DFT results

Formula  Space group  Theory  Remark  Result
BeInAlSeS3  #1  PBEsol  doubtful  hole eff. mass (directional harmonic avg.) 0.571 m_0
Y2C3N6  #12  MS1  doubtful  hole eff. mass (directional harmonic avg.) 1.622 m_0
NbV3O10  Pm  HSE06+D3(BJ)  -  hole eff. mass (directional harmonic avg.) 2.293 m_0; G_VRH 44.33 GPa; VRH Young's modulus 115.9 GPa; ω_max(Γ) of the simulation cell 1094 cm⁻¹; Hill-averaged Poisson ratio 0.307; longitudinal wave velocity of the polycrystalline aggregate 6.445 km s⁻¹
NaGeP  #186  PBEsol  -  hole eff. mass (directional harmonic avg.) 0.435 m_0; G_VRH 28.00 GPa; VRH Young's modulus 68.92 GPa; C11 109.4 GPa; C12 23.21 GPa
Si5GeSn4  #119  SCAN  -  hole eff. mass (directional harmonic avg.) 0.111 m_0
VCoSi  #216  LDA  -  hole eff. mass (directional harmonic avg.) 0.653 m_0
AuRhO2  #194  PBEsol+U  -  hole eff. mass (directional harmonic avg.) 3.490 m_0
NaInZrF6  #149  r2SCAN  -  hole eff. mass (directional harmonic avg.) 1.996 m_0
Fr2Cs3RbH6  Cm  TASK  doubtful  hole eff. mass (directional harmonic avg.) 0.951 m_0
La3ScS6  #156  r²SCAN+SOC  -  hole eff. mass (directional harmonic avg.) 0.621 m_0
Cd2GeTe4  #82  PBEsol  -  hole eff. mass (directional harmonic avg.) 0.139 m_0; G_VRH 15.72 GPa; VRH Young's modulus 40.33 GPa; C11 48.21 GPa; C12 29.96 GPa
LaYO4  #8  vdW-DF-cx  -  hole eff. mass (directional harmonic avg.) 1.596 m_0
In4P2AsSb  I-4  r2SCAN  -  hole eff. mass (directional harmonic avg.) 0.086 m_0; G_VRH 29.65 GPa; VRH Young's modulus 76.01 GPa; C11 84.25 GPa; C12 44.82 GPa
Mg2Zn3O5  #119  r2SCAN  -  hole eff. mass (directional harmonic avg.) 1.066 m_0
CaZn4O5  #12  PBEsol  doubtful  hole eff. mass (directional harmonic avg.) 0.844 m_0
HfGeO4  #65  r2SCAN  -  hole eff. mass (directional harmonic avg.) 1.659 m_0
Cu2SiSeTe2  Cmc21  r2SCAN  -  hole eff. mass (directional harmonic avg.) 0.520 m_0
Cd2BeSeTe2  #44  PBEsol  -  hole eff. mass (directional harmonic avg.) 0.192 m_0; G_VRH 18.95 GPa; VRH Young's modulus 50.50 GPa; Hill-averaged Poisson ratio 0.333; longitudinal wave velocity of the polycrystalline aggregate 3.656 km s⁻¹
CsRbTlInTe2  Pm  PBEsol+D3(BJ)  -  hole eff. mass (directional harmonic avg.) 0.790 m_0
Ag4C2S3O3  Pm  LDA  -  hole eff. mass (directional harmonic avg.) 1.062 m_0
LiKSTe4  #82  r2SCAN  -  hole eff. mass (directional harmonic avg.) 0.870 m_0
BaCuBSe3  #12  r2SCAN  doubtful  hole eff. mass (directional harmonic avg.) 0.745 m_0
VCdI4  #12  r²SCAN+D3(BJ)  -  hole eff. mass (directional harmonic avg.) 2.316 m_0; maximum local spin moment 2.786 μ_B
BeGa2SiN4  #121  OFR2  -  hole eff. mass (directional harmonic avg.) 0.538 m_0
Cd2PbO4  #12  MVS  -  hole eff. mass (directional harmonic avg.) 1.433 m_0
LuSc2In2N5  #44  PBEsol  -  hole eff. mass (directional harmonic avg.) 0.455 m_0; G_VRH 118.6 GPa; VRH Young's modulus 295.3 GPa; Hill-averaged Poisson ratio 0.244; longitudinal wave velocity of the polycrystalline aggregate 6.731 km s⁻¹
ZrPtS3Se  #8  r²SCAN+rVV10  doubtful  hole eff. mass (directional harmonic avg.) 0.493 m_0
Pb4SSe3  R3m  SCAN  -  hole eff. mass (directional harmonic avg.) 0.584 m_0
Cd2GeO4  #121  OFR2  -  hole eff. mass (directional harmonic avg.) 2.249 m_0
In3AlS6  #146  PBEsol+D3  -  hole eff. mass (directional harmonic avg.) 0.660 m_0
CsGaBr3  #12  r2SCAN  -  hole eff. mass (directional harmonic avg.) 2.310 m_0
Rb4SSe  P4/mmm  r2SCAN  doubtful  hole eff. mass (directional harmonic avg.) 2.898 m_0